{"compound": "PtCu2Fe", "space_group": "P4/mmm, #123", "method": "rev-vdW-DF2", "calculated bandgap [eV]": 0.00}
{"compound": "ScRbO2", "space_group": "P63/mmc, #194", "system": "pressure: 3 GPa", "method": "evGW0@PBEsol", "calculated bandgap [eV]": 5.80}